DFT results

- nitrided SiO2 on Si(110), Si dangling bond (backed by three Si, a centre of the Pb family) (charge +1; 1.3 Å into the Si from the interface; nearest its centre are Si at 0.0 Å, Si at 2.3 Å and Si at 2.3 Å) in a stack: PBEsol on HSE06 geometries (remark: atoms' shifts narrowly missed their lab check; one small model of the interface) defect-induced initial-state Si 2p binding-energy shift averaged over 2 atoms 3.6 Å from the defect center 0.39 eV, mean initial-state Si 2p core-electron binding energy shift (ΔCEBE) induced by the defect on 2 atoms lying 3.9 Å from its centre, the lower in value of 2 classes at that radius 0.32 eV, initial-state contribution to the defect-induced Si 2p binding-energy shift ΔE_B, averaged over 2 atoms 3.9 Å from the defect center (algebraically higher of 2 distinct shifts at that distance) 0.39 eV, initial-state O 1s binding energy shift due to the defect, for a single atom 4.0 Å from the defect centre 0.30 eV, initial-state Si 2p binding energy shift due to the defect, for a single atom 4.0 Å from the defect centre 0.31 eV, initial-state Si 2p binding energy shift due to the defect, for a single atom 4.1 Å from the defect centre 0.29 eV
- SiO2/Si0.75Ge0.25(001) system with the in-plane lattice parameter fixed to that of Si, O vacancy (charge 0; 5.6 Å into the amorphous SiO2 from the interface; nearest its centre are Si at 1.3 Å, Si at 1.4 Å and O at 2.3 Å) in a stack: PBEsol on HSE06 geometries (remark: atoms' shifts narrowly missed their lab check; one small model of the interface; the alloy is an ordered stand-in) initial-state Si 2p binding energy shift due to the defect, for a single atom 1.3 Å from the defect centre -0.04 eV, initial-state Si 2p binding energy shift due to the defect, for a single atom 1.4 Å from the defect centre -0.04 eV, initial-state O 1s binding energy shift due to the defect, for a single atom 2.3 Å from the defect centre 0.08 eV, initial-state O 1s BE shift due to the defect for the atom with the lower of 2 distinct values 2.4 Å from its center 0.03 eV, defect-induced chemical shift of the oxygen 1s binding energy (initial state, one atom, higher-valued of 2 environments at 2.4 Å from the defect centre) 0.09 eV, defect-induced initial-state O 1s binding-energy shift averaged over 3 atoms 2.5 Å from the defect center 0.03 eV
- HfO2/SiO2 on Si(001) (model 2), Si dangling bond (backed by three Si) (charge -1; 0.3 Å into the Si from the Si/SiO2 interface at the channel's lower face; nearest its centre are Si at 0.0 Å, Si at 2.4 Å and Si at 2.4 Å) in a stack: PBEsol on HSE06 geometries (remark: atoms' shifts narrowly missed their lab check; one small model of the interface) initial-state Si 2p binding energy shift due to the defect, for a single atom 3.8 Å from the defect centre -0.38 eV, initial-state O 1s binding energy shift due to the defect, for a single atom 3.9 Å from the defect centre -0.15 eV, defect-induced initial-state Si 2p binding-energy shift averaged over 2 atoms 3.9 Å from the defect center -0.33 eV, mean initial-state Si 2p core-electron binding energy shift (ΔCEBE) induced by the defect on 2 atoms lying 4.0 Å from its centre, the lower in value of 2 classes at that radius -0.34 eV, defect-induced chemical shift of the silicon 2p binding energy (initial state, one atom, higher-valued of 2 environments at 4.0 Å from the defect centre) -0.22 eV, defect-induced initial-state Si 2p binding-energy shift averaged over 2 atoms 4.1 Å from the defect center -0.32 eV
- nitrided 4H-SiC/SiO2 stack with (0001) and (000-1) interfaces, C dangling bond (backed by three Si, a C adatom over a second-layer C) (charge 0; spin moment 1 μB; 0.4 Å into the amorphous SiO2 from the interface at the Si face (0001) of 4H-SiC; nearest its centre are C at 0.0 Å, Si at 2.0 Å and Si at 2.0 Å) in a stack: PBEsol on HSE06 geometries (remark: atoms' shifts narrowly missed their lab check; one small model of the interface) initial-state Si 2p binding energy shift due to the defect, for a single atom 3.6 Å from the defect centre -0.03 eV, initial-state N 1s binding energy shift due to the defect, for a single atom 3.7 Å from the defect centre -0.04 eV, initial-state O 1s binding energy shift due to the defect, for a single atom 3.7 Å from the defect centre -0.01 eV, defect-induced initial-state Si 2p binding-energy shift averaged over 2 atoms 3.7 Å from the defect center 0.01 eV